[r²SCAN] V5S6 [#163]: plasma frequency ωp = 0.92 eV, rms band velocity at the Fermi level = 1.69 ×10⁵ m/s, product of electrical resistivity ρ and carrier mean free path λ = 105 ×10⁻¹⁶ Ω m², smallest intraband plasma frequency = 0.88 eV, Drude plasma energy (maximum over directions) = 1.01 eV, ρλ product along the best axis = 96.4 ×10⁻¹⁶ Ω m²
[r2SCAN shifted to the HSE06 gap] GdRbFr2F6 [#225]: direct-transition absorption onset at α = 10 × 10⁴ cm⁻¹ = 9.21 eV, direct-transition absorption coefficient α(589 nm) = 0.00 per μm, η_max of an ideal 0.5 μm thick solar cell (direct transitions only) = 0.0 %
[r2SCAN+rVV10] SmAsTe [Pnma]: electron effective mass along [010] = 0.19 m_0, conduction-band effective mass along c = 0.20 m_0, electron m* (∥ a) = 0.21 m_0
[r2SCAN+rVV10] InBiPb2S5 [#36]: electric field gradient (EFG) Vzz at bismuth nuclei = 5.62 ×10²¹ V/m², bismuth electric field gradient (EFG) asymmetry parameter = 0.85, modulus of the bismuth nuclear quadrupole coupling e²Qq/h = 57.3 MHz, highest NQR transition frequency for Bi = 8.96 MHz, electric field gradient (EFG) Vzz at indium nuclei = 8.70 ×10²¹ V/m², indium electric field gradient (EFG) asymmetry parameter = 0.88
[r²SCAN] HfCuSn [P63mc]: small-sphere absorption in water over the 400–700 nm range = 12 μm²/μm³, small-sphere absorption in water over the 700–1350 nm range = 4.4 μm²/μm³
[r2SCAN shifted to the HSE06 gap] Na2PdS8O26 [P21/c]: n (λ = 589 nm, E at 32° to c) = 1.57, nb(589 nm) = 1.63, RI at 589 nm (vibration direction 43° from a) = 1.64
[r²SCAN] AuCu2La2 [#12]: CIE 1976 lightness = 79, redness (a*) = 3, yellowness (b*) = 13, chroma C* = 14
[r2SCAN+rVV10] NaCs2AsBr6 [#225]: Cs 5p orbital occupancy per atom = 6.0, barycentre of the filled part of the Cs 5p band referenced to the valence band edge Ev = -6.77 eV, As 4s orbital occupancy per atom = 2.0, barycentre of the filled part of the As 4s band referenced to the valence band edge Ev = -9.29 eV, As 4p orbital occupancy per atom = 2.3, Br 4p orbital occupancy per atom = 5.5